the rubidium manganese gallium fluoride RbMnGaF₆ (space group P312) was studied in r2SCAN with spin–orbit coupling, where its mL(Mn) with spins along the c direction equals 0.002 μ_B and its Mn orbital magnetic moment (spin quantization axis along [1 1̄ 0]) equals 0.002 μ_B.
the Mn-Pd compound MnPd₄ (space group I4/m) was studied in r2SCAN with spin–orbit coupling, where its mL(Mn) with spins along the c direction equals 0.018 μ_B and its mL(Mn) with spins along the a direction equals 0.017 μ_B.
the Hf-Mn compound Hf₂Mn (space group C2/m) was studied in r2SCAN with spin–orbit coupling, where its Mn orbital magnetic moment (spin quantization axis along [1 0 3̄]) equals -0.031 μ_B.
V5MnRu2 (space group I4/mmm) was studied in r2SCAN with spin–orbit coupling, where its mL(Mn) with spins along the c direction equals 0.011 μ_B, its mL(Ru) with spins along the c direction equals 0.018 μ_B, its mL(Mn) with spins along the a direction equals 0.012 μ_B and its mL(Ru) with spins along the a direction equals 0.017 μ_B.
Within r2SCAN with spin–orbit coupling, CaMn₂O₄ marokite is found to have a mL(Mn) with spins along the a direction of -0.011 μ_B.
Within r2SCAN with spin–orbit coupling, the calcium titanium iridium oxide CaTiIrO₆ (space group P3̄1c) is found to have a μ_orb of Ir (spins ∥ [0.22 0 1]) of -0.029 μ_B, a μ_orb of O (spins ∥ [0.22 0 1]) of 0.013 μ_B, a μ_orb of Ir (spins ∥ [1 0 −0.06]) of -0.014 μ_B and a μ_orb of O (spins ∥ [1 0 −0.06]) of 0.011 μ_B.
Within r2SCAN with spin–orbit coupling, MnPd4Ag3 (space group I4/mmm) is found to have a mL(Mn) with spins along the c direction of 0.013 μ_B and a mL(Mn) with spins along the a direction of 0.016 μ_B.
Y2Fe3B6 (space group Cmmm) was studied in r2SCAN with spin–orbit coupling, where its μ_orb of Y (spins ∥ [1 −0.12 0]) equals -0.004 μ_B.
MgZrCr (space group P4/nmm) was studied in r2SCAN with spin–orbit coupling, where its mL(Zr) with spins along the c direction equals -0.019 μ_B, its mL(Cr) with spins along the c direction equals -0.019 μ_B, its mL(Zr) with spins along the a direction equals -0.013 μ_B and its mL(Cr) with spins along the a direction equals -0.018 μ_B.
Within r2SCAN with spin–orbit coupling, the cobalt gallium germanide Co₂GaGe (space group P4/mmm) is found to have a mL(Co) with spins along the c direction of 0.026 μ_B.
Within r2SCAN with spin–orbit coupling, the V-Zn compound VZn₃ (space group R3̄m) is found to have a μ_orb of V (spins ∥ [0.29 −0.29 1]) of -0.021 μ_B.
Within r2SCAN with spin–orbit coupling, the Fe-Pd-Pt compound FePd₃Pt₂ (space group P2₁/m) is found to have a μ_orb of Fe (spins ∥ [0.47 0 1]) of 0.076 μ_B and a μ_orb of Fe (spins ∥ [1 0 −0.40]) of 0.065 μ_B.
Within r2SCAN with spin–orbit coupling, the Ru-Pd-Pt compound RuPd₃Pt₁₂ (space group P4/mmm) is found to have a mL(Ru) with spins along the c direction of 0.095 μ_B and a Ru orbital magnetic moment (spin quantization axis along [110]) of 0.114 μ_B.
Within r2SCAN with spin–orbit coupling, the Fe-Pt compound FePt₂ (space group C2/m) is found to have a μ_orb of Fe (spins ∥ [0.72 0 1]) of 0.083 μ_B and a μ_orb of Fe (spins ∥ [−0.64 0 1]) of 0.065 μ_B.
the Ti-Ta-Fe-Al compound TiTa₂Fe₈Al (space group P3m1) was studied in r2SCAN with spin–orbit coupling, where its mL(Ti) with spins along the c direction equals -0.042 μ_B, its mL(Al) with spins along the c direction equals -0.003 μ_B, its mL(Ti) with spins along the a direction equals -0.040 μ_B and its mL(Al) with spins along the a direction equals -0.005 μ_B.
the Ni-Rh-Cu compound Ni₃RhCu₂ (space group C2/c) was studied in r2SCAN with spin–orbit coupling, where its μ_orb of Rh (spins ∥ [0.14 0 1]) equals 0.031 μ_B and its μ_orb of Rh (spins ∥ [−0.92 0 1]) equals 0.021 μ_B.